Computed values

Task: estimate the HISS result for neutral interstitial oxygen in hexagonal SrIn5 in P6/mmm, no. 191 (cell size N_atoms = 36) (remark: doubtful).
Answer: average DOS within approximately ±0.4 eV of the Fermi level 0.412 states/eV per atom

Q: What does r²SCAN give for a neutral zinc-on-silicon antisite defect in tetragonal BaZn2GeSi in I4mm, no. 107 (cell size N_atoms = 25)?
A: The average DOS within approximately ±0.4 eV of the Fermi level is 0.212 states/eV per atom.

Q: What does r²SCAN give for tetragonal Y5CuTe4(110) in I4/m, no. 87 (t_film = 20.1 Å)?
A: The workfunction is 3.4 eV.

Task: estimate the PET-MAD-S 1.6+D3(BJ) (machine-learned potential) result for Ti substituting for Hf in HfZr4Zn5 in P4/mmm (1 in 4).
Answer: energy of substitution 0.1 eV

Task: estimate the HSE result for monoclinic K3BAs2(110) in C2/c, no. 15 (t_film = 12.6 Å).
Answer: conduction band minimum below the vacuum level 1.4 eV

Q: What does GGA-PBEsol give for the (110) surface of AcBr2I in Cmcm (8.9 Å film)?
A: The conduction band minimum below the vacuum level is 2.8 eV.

Q: What does HSE give for a bromine dopant on a selenium site (site 6 of 8) in a sheet of HfPt4S2Se8 (sublattice concentration 1/16)?
A: The calculated highest occupied to lowest unoccupied eigenvalue gap is 0.000 eV.

Q: What does LDA (VWN) give for tetragonal ZrPd2In(110) in P4/mmm, no. 123 (t_film = 9.6 Å) (remark: doubtful: it includes the strain energy of another functional's geometry)?
A: The surface energy γ is 1.3 J/m².

Task: estimate the GGA-PBEsol result for a neutral platinum vacancy in rhombohedral Ca2RhPt3 in R-3m, no. 166 (cell size N_atoms = 24).
Answer: average DOS within approximately ±0.4 eV of the Fermi level 0.529 states/eV per atom

Q: What does r²SCAN give for a neutral palladium-on-hafnium antisite defect in tetragonal Hf2Pd9Sn in P4/mmm, no. 123 (24-atom simulation cell, with respect to the elemental phases)?
A: The formation enthalpy is 3.5 eV.

Q: What does GGA-PBEsol give for a neutral silver-on-cobalt antisite defect in tetragonal CoAgCu4 in P4mm, no. 99 (54-atom simulation cell, with respect to the elemental phases)?
A: The formation enthalpy is 0.1 eV.

Q: What does r²SCAN give for orthorhombic Zn3Se2Te in Imm2, no. 44?
A: The lattice constant a is 4.118 Å, the cell parameter along the b axis is 12.34 Å and the cell parameter along the c axis is 5.804 Å.